Simulation summary

[r2SCAN meta-GGA] La5Ni2Al3 (space group Cmcm, No. 63), (1 1 0) facet, top layer La, then La2Al: surface energy per unit area = 0.89 J/m^2
[r2SCAN meta-GGA] UPS (space group P4/nmm, No. 129), (1 0 0) facet, top layer half a plane of UPS, then UPS: surface energy per unit area = 1.25 J/m^2
[r2SCAN meta-GGA] Mg3Nb2O8 (space group Cmce, No. 64), (0 1 0) facet, top layer O, then MgNb: surface energy per unit area = 1.42 J/m^2
[r2SCAN meta-GGA] Ca2TiO4 (space group Pnma, No. 62), (1 1 0) facet, top layer 2 O, then TiO: surface energy per unit area = 1.28 J/m^2
[r2SCAN meta-GGA] NiGe2 (space group Cmce, No. 64), (0 0 1) facet, top layer half a plane of Ge, then Ge: surface energy per unit area = 0.94 J/m^2
[r2SCAN meta-GGA] La2MgGeO6 (space group R-3, No. 148), (10-11) facet, top layer half a plane of Mg, then O: surface energy per unit area = 1.77 J/m^2
[r2SCAN meta-GGA] Sr4Ca3Mg (space group P4/mmm, No. 123), (1 0 1) facet, top layer half a plane of Mg, then Sr: surface energy per unit area = 0.51 J/m^2
[r2SCAN meta-GGA] YbRhSn (space group P-62m, No. 189), (10-10) facet, top layer Yb, then Rh: surface energy per unit area = 1.30 J/m^2
[r2SCAN meta-GGA] CaAl2Ge2 (space group P-3m1), (10-11) surface, ending in Al over Ge: surface energy per unit area = 0.65 J/m^2
[r2SCAN+U] Mg2VO3 (space group P-3m1, No. 164), (10-10) facet, top layer MgO, then VO: surface energy per unit area = 2.27 J/m^2
[r2SCAN+U] NiHfF6 (space group Fm-3m, No. 225), (1 0 0) facet, top layer half a plane of F, then NiHfF4: surface energy per unit area = 0.43 J/m^2
[r2SCAN meta-GGA] La5Pt2 (space group C2/c, No. 15), (1 0 0) facet, top layer La, then Pt: surface energy per unit area = 0.82 J/m^2
[r2SCAN meta-GGA] Ti6N5 (space group C2/m, No. 12), (0 1 0) facet, top layer half a plane of Ti2N, then Ti2N2: surface energy per unit area = 2.47 J/m^2
[r2SCAN meta-GGA] BiCuW2O8 (space group P-1, No. 2), (0 0 1) facet, top layer half a plane of Bi, then O: surface energy per unit area = 0.53 J/m^2
[r2SCAN meta-GGA] GeV4S8 (space group F-43m), (100) surface, ending in 2 S over 2 S and 2 V: surface energy per unit area = 0.39 J/m^2
[r2SCAN meta-GGA] YP5 (space group P2_1/m, No. 11), (1 0 -1) facet, top layer P, then YP2: surface energy per unit area = 0.79 J/m^2
[r2SCAN meta-GGA] Ba3MgGeN4 (space group Pnna, No. 52), (0 0 1) facet, top layer 3 Ba, then 2 N: surface energy per unit area = 0.72 J/m^2
[r2SCAN meta-GGA] NdRu2Ge2 (space group I4/mmm, No. 139), (1 0 3) facet, top layer Ru, then Ge: surface energy per unit area = 1.53 J/m^2
[r2SCAN meta-GGA] Ca2Au2Pb (space group P4/mbm), (110) surface, ending in half a plane of Pb over Ca: surface energy per unit area = 0.83 J/m^2
[r2SCAN+rVV10] Ba2P7Cl (space group P2_1/m, No. 11), (0 0 1) facet, top layer P, then P and Ba: surface energy per unit area = 0.37 J/m^2
[r2SCAN meta-GGA] NiRh3Ga2 (space group P-3m1), (0001) surface, ending in half a plane of Rh over Ga: surface energy per unit area = 2.06 J/m^2
[r2SCAN meta-GGA] Ca3Zn8 (space group Immm, No. 71), (0 1 0) facet, top layer Ca3Zn8, then Ca3Zn8: surface energy per unit area = 1.00 J/m^2
[r2SCAN+U] CoSnTeO6 (space group P-31c, No. 163), (0001) facet, top layer half a plane of Co, then 3 O: surface energy per unit area = 0.62 J/m^2
[r2SCAN meta-GGA] θ-Ni2Si (space group P63/mmc), (11-20) surface, ending in Ni2Si over Ni2Si: surface energy per unit area = 1.83 J/m^2
[r2SCAN meta-GGA] La2O(CN2)2 (space group C2/c, No. 15), (1 1 0) facet, top layer N, then C: surface energy per unit area = 0.78 J/m^2
[r2SCAN meta-GGA] cubic Laves phase ScIr2, (1 0 0) facet, top layer half a plane of Ir, then Sc: surface energy per unit area = 2.30 J/m^2
[r2SCAN meta-GGA] Y2Mg3Ag2 (space group C2/m, No. 12), (0 0 1) facet, top layer Mg, then Y: surface energy per unit area = 1.00 J/m^2
[r2SCAN+rVV10] CsLa2CuSe4 (space group Cmcm), (001) surface, ending in half a plane of CsCuSe over Se: surface energy per unit area = 0.57 J/m^2
[r2SCAN meta-GGA] Na3AlS3 (space group P21/c), (10-2) surface, ending in Na over Na: surface energy per unit area = 0.34 J/m^2
[r2SCAN meta-GGA] spinel ZnGa2O4 (space group Fd-3m, No. 227), (1 1 1) facet, top layer half a plane of Ga, then Zn: surface energy per unit area = 2.11 J/m^2
[r2SCAN meta-GGA] Sc2Nb (space group C2/m, No. 12), (1 0 0) facet, top layer Sc, then ScNb: surface energy per unit area = 1.61 J/m^2
[r2SCAN meta-GGA] Hf2S (space group P-3m1), (10-10) surface, ending in half a plane of S over Hf: surface energy per unit area = 1.88 J/m^2